First-principles data

[LAK on r2SCAN geometries] In2O3 with an amorphous structure, In atom (bonded to 6 O; 2.63 Å from the defect) at interstitial H (charge -1; as a hydroxyl; nearest metals In at 2.5 Å, In at 2.6 Å, In at 2.8 Å, In at 2.8 Å and In at 3.0 Å) (remark: such values missed their lab check, which had only other elements; a learned potential made the glass; it may ionize in a larger cell; metals trap two of the electrons, and in HSE06 such forms are almost never as stable as charge +1; includes a lasting rearrangement of the glass): ¹¹⁵In quadrupolar coupling constant C_Q = -205 MHz
[RPBE on rescaled r2SCAN geometries] ZrSi2 (zirconium disilicide) (Cmcm), bound P–vacancy pair, with the vacancy on the Si site,, energetically most favorable Si site, P adjacent to 2 Si and 6 Zr, including the cost of creating the vacancy, relative to gas-phase P2 and elemental Si (remark: not checked against measurements): solution energy without ZPE correction = -0.64 eV, E_sol incl. r2SCAN ZPE = -0.61 eV
[RPBE//r2SCAN+rVV10] H-terminated Ge(110) (one H per surface Ge atom), etch step (*Ge)(*GeH)2Ge(NH2) + HCl(g) → (*Ge)(*GeH)GeCl(NH2) + *GeH2 (HCl breaking the Ge-Ge chain bond), computational cell spanning 1.36 nm² in the surface plane (remark: r2SCAN+rVV10 missed its lab check on barriers; a higher saddle may lie on the way; a proton is already shared or passed in the adsorbed state): activation barrier relative to the adsorbed reactants = 2.03 eV
[r2SCAN+rVV10] amorphous-phase La2O3, reaction La-O + H2O → La-OH + H-O of one molecule with one La-O bond, single site chosen for a low-energy product: bond length 2.39 Å, La under attack bound to 6 O, departing O bound to 3 La with angles of 105° and 106° to that bond (remark: this method missed its lab check on reaction energies; a learned potential made the glass; other bonds change too; the search is unsure in glasses with a metal; the molecule falls apart with no barrier; the attacked bond doesn't fully break): reaction energy relative to the gas-phase molecule and the pristine glass (negative = exothermic) = -2.15 eV
[r2SCAN+rVV10 + harmonic transition-state theory on rescaled rev-vdW-DF2 geometries and vibrations] inward diffusion of B at the Si/Ti-terminated TiSi(210) surface, axes b < c < a, 1.0 B atoms/nm², from its most stable site up to 2.15 Å deep to that 2.15 to 4.3 Å deep (remark: not checked against measurements; run without spin, though it may be magnetic; a host atom moved far off its site): common logarithm of the first-order rate constant (s⁻¹) at 200 °C = -18.7, common logarithm of the first-order rate constant (s⁻¹) at 300 °C = -13.2, common logarithm of the first-order rate constant (s⁻¹) at 400 °C = -9.4
[DFT-HSE06] WS2 (2H, freestanding monolayer, 2% biaxial tension) with P in place of one S atom (remark: not checked against measurements): formation energy when neutral (from black P and α-S) = 2.02 eV
[r2SCAN ΔSCF on r2SCAN+rVV10 geometries] aminated m-HfO2(001) (3.8 μ-NH2 nm⁻², 3.8 μ-OH nm⁻²), surface Hf atom (bonded to 6 O, and to O of the adsorbate; 1.6 Å below the adsorbate-free surface's top heavy atom) beside reacted H2O (split into OH (on Hf) and H (on N)), 0.95 nm⁻² coverage (remark: its lab check passed, but had no case like this; the surface is metastable, as it has a lower form; its calibration, in a metal, may not carry over; other products may be lower; less sure for a transition metal in a compound): binding energy E_b of the hafnium 4f7/2 level with respect to the vacuum level of the surface without adsorbates (calibrated to one measured line) = 20.93 eV
[DFT-HSE06] O vacancy with added S near the amorphous HfO2/amorphous SiO2 interface, 0.3 Å into the a-HfO2 from interface 1 (remark: one site in one model): net spin polarization N↑ − N↓ in charge state +1 = 1 Bohr magnetons, shortest bond length of the S atom, to Si, charge state +1 = 2.125 angstrom, partial charge of the sulfur atom from intrinsic atomic orbitals, charge state +1 = -0.12 e, highest Hirshfeld atomic spin density, on S, q = +1 = 0.74 Bohr magnetons
[ωB97M-V/SMD//B3LYP-D4] cleavage of the Si-C bond in SiF3-CH2OH by aqueous OH⁻, a cluster model for as-deposited and plasma-treated low-k dielectrics, extra explicit waters: 3, etchant: 1 M, mechanism: associative (remark: this method missed its lab check): E_el(reactant complex) − E_el(separated reactants) = -50.8 kJ/mol, electronic energy of the first saddle point (Si–O bond making with H transfer) relative to the separated-reactant asymptote = -45.8 kJ/mol, ΔE_elec of the intermediate (adduct) vs. separated reactants = -157.8 kJ/mol, electronic energy of the second transition state relative to the separated reactants (Si-O forms, Si-C breaks and H transfer) = -10.0 kJ/mol, product complex (PC) electronic energy relative to infinitely separated reactants = -260.5 kJ/mol
[RPBE on r2SCAN geometries] Ta4N5 (I4/m), interstitial Bi (Bi_i) diffusion (remark: not checked against measurements): energy of the true interstitial relative to the lowest-energy configuration, in which it occupies a host site = 0.90 eV
[DFT-r2SCAN] amorphous multicomponent oxide with In, Ga and Zn cations in a mole ratio of 2:1:1, 13 non-hydroxyl O atoms (those within 4 Å of the defect) at interstitial H (charge -1; as a hydroxyl; nearest metals Ga at 2.4 Å, In at 2.5 Å, Ga at 2.7 Å, Zn at 2.7 Å and In at 2.7 Å) (remark: not checked against measurements; a learned potential made the glass; metals trap two of the electrons, and in HSE06 such forms are almost never as stable as charge +1; includes a lasting rearrangement of the glass; without the cell's charged background, about 0.2 eV higher per unit of positive charge): mean initial-state O 1s core-level shift (CLS) in binding energy vs. the same atoms without the defect = -0.05 eV
[PBE0-D3(BJ)/SMD//B3LYP-D4 with no outer waters] aqueous conversion of [Mn(C2H5O7P2)(OH)(H2O)3]⁻ (octahedral, quintet, ligand bound by 2 phosphoryl O, protonated at alcohol O and phosphoryl O) to [Mn(C2H5O7P2)(OH)(H2O)2]⁻ (square pyramidal, quintet, ligand bound by 2 phosphoryl O, protonated at alcohol O and phosphoryl O), balanced by liquid water; ligand, in any protonation state: 1-hydroxyethane-1,1-diphosphonate (remark: not checked against measurements): standard Gibbs energy difference (products − reactants) at 25 °C = 4.9 kJ/mol
[LC-ωPBE-D3(BJ)/SMD//B3LYP-D4] hydrolysis of the Si–C bond of Si(OH)3-CH3 (a low-k organosilicate cluster model) in aqueous solution, +4 explicit H2O, pure H2O, direct, no adduct (remark: this method missed its lab check): ΔG of the reactant complex vs. separated reactants (25 °C) = 17.1 kJ/mol, G_TS − G_reactants (separated reactants) for Si-O formation with Si-C scission and 2 H transfers at 25 °C = 212.0 kJ/mol, Gibbs free energy of the product complex relative to the separated reactants at 25 °C = -64.6 kJ/mol
[DFT-r2SCAN] Hf0.5Zr0.5O2 (polar orthorhombic, No. 29) doped with La and W on 6.25% and 3.12% of the cation sites respectively, cell and ions relaxed to zero stress, single Zr15Hf14La2WO64 SQS cell, single-domain state, 1 along the long axis, 3 along P measured from the fluorite phase (remark: not checked against measurements): piezoelectric coefficient d33 = -2.3 pm/V, piezoelectric coefficient d31 = -9.4 pm/V, piezoelectric coefficient d32 = -2.0 pm/V, piezoelectric coefficient d15 = -6.1 pm/V, piezoelectric coefficient d24 = 6.6 pm/V, d33,f (clamped film, along c) = -4.95 pm/V
[ωB97X-D3(BJ)] exchange reaction BBr3(g) + SiCl4(g) → BBr2Cl(g) + SiBrCl3(g): bond length r(B–Br) (reactant 1, reacting bond) = 1.89 angstrom, MBO(B–Br) for the reacting bond in the first reactant = 1.38, Hirshfeld stockholder charge of the first reactant's boron atom = 0.09 e, length of the silicon–chlorine bond that reacts in the second reactant = 2.02 angstrom, Mayer's bond order for the reacting silicon-chlorine bond in the second-listed reactant = 1.25, Hirshfeld atomic charge q(Si) in the second reactant = 0.34 e
[r2SCAN+rVV10] (Ca, Ge)-codoped w-GaN with Ca on 4.17% and Ge on 4.17% of cation sites, 0 GPa, one Ga44Ca2Ge2N48 quasirandom supercell, spatially uniform +P to −P switching through P6_3/mmc (remark: not checked against measurements): polarisation switching barrier = 463.2 meV per formula unit, ΔE(reversed − initial), same dopant site occupancy = 1.7 meV per formula unit, P_s = ΔP/2 along the c axis = 132.2 μC/cm2